Simulation summary

Crystal & Space group & Case & Method & Remark & Result \\
\hline
CdLiAgSiSe$_{4}$ & I$\bar{4}$, no. 82 & - & DFT (r2SCAN) & - & harmonic average of the effective mass of holes over crystal directions 0.945 m_e; optical transition energy (median) 5.596 eV \\
CuI & P-3m1 & sheet, 2 layers & r²SCAN+D3(BJ) & - & harmonic average of the effective mass of holes over crystal directions 0.568 m_e \\
AuK$_{5}$Cl$_{4}$ & C2/m, no. 12 & - & DFT (r2SCAN) & - & harmonic average of the effective mass of holes over crystal directions 2.146 m_e \\
BaBi2O4 & C2/m & - & PBEsol+D3 & - & harmonic average of the effective mass of holes over crystal directions 1.472 m_e \\
ZnCdMnNbO6 & P1 & - & DFT-PBEsol & - & harmonic average of the effective mass of holes over crystal directions 1.324 m_e; G$_{VRH}$ 62.26 GPa; E$_{VRH}$ 162.5 GPa; maximum zone-centre vibrational frequency of the computational cell 750.8 cm-1; largest local spin magnetic moment μ$_{spin}$ 3.223 μ_B; ΔH$_{mix}$ relative to Zn$_{2}$MnNbO$_{6}$ (P1) and Cd$_{2}$MnNbO$_{6}$ (P1) 12.76 meV/atom \\
InAl$_{3}$Se$_{4}$ & Cm, no. 8 & - & rev-vdW-DF2 & - & harmonic average of the effective mass of holes over crystal directions 0.335 m_e; ΔH$_{mix}$ relative to InSe (P63/mmc) and AlSe (P63/mmc) 4.520 meV/atom \\
Cs$_{2}$SbOF$_{5}$ & I4mm, no. 107 & - & HISS & doubtful & harmonic average of the effective mass of holes over crystal directions 3.551 m_e \\
PtSn$_{2}$S$_{5}$Se & Cm, no. 8 & - & DFT-PBEsol & - & harmonic average of the effective mass of holes over crystal directions 0.636 m_e \\
SnCs$_{2}$Cl$_{4}$I$_{2}$ & I4/mmm, no. 139 & - & DFT (r2SCAN) & - & harmonic average of the effective mass of holes over crystal directions 1.210 m_e \\
CdCo2F6 & P-31m & - & HSEsol & doubtful & harmonic average of the effective mass of holes over crystal directions 8.887 m_e \\
Al$_{2}$S$_{2}$Se & C2/m, no. 12 & two-dimensional structure, 4 monolayers & r²SCAN+D3(BJ) & - & harmonic average of the effective mass of holes over crystal directions 0.432 m_e \\
F1 In1 O3 Se1 & P2₁/m & - & DFT-PBEsol & - & harmonic average of the effective mass of holes over crystal directions 1.335 m_e \\
LiNbOsSn & F-43m & - & r²SCAN+D3(BJ)-ATM+SOC & - & harmonic average of the effective mass of holes over crystal directions 0.645 m_e \\
CoFCl & P2$_{1}$/m, no. 11 & - & DFT (r2SCAN) & doubtful & harmonic average of the effective mass of holes over crystal directions 7.427 m_e \\
Al$_{2}$BaS$_{4}$ & I422, no. 97 & - & DFT (LDA) & doubtful & harmonic average of the effective mass of holes over crystal directions 1.666 m_e \\
In3GaS6 & P1 & - & DFT-PBEsol & - & harmonic average of the effective mass of holes over crystal directions 0.642 m_e; optical transition energy (median) 5.292 eV \\